## interstitial hydrogen in low-density amorphous InGaZnO4 (4.75 g/cm³), average over samples
HSE06 + transition-state theory with r2SCAN prefactors results
remark: a learned potential made the glass; the activation energy is too high, to judge by measurements
activation energy Ea for diffusion of the defect with charge +1 between 100 and 400 °C: 1.51 eV